Computed values

stannite-type Cu₂HgSnSe₄, vanadium-for-Sn substitution, 1/5 substitution / rMS-RPBEl (remark: doubtful: the moment doesn't fit the electron count, so bands are partly filled on this k-mesh) / total magnetization of the cell: 1.126 Bohr magnetons / largest on-site spin moment: 1.667 Bohr magnetons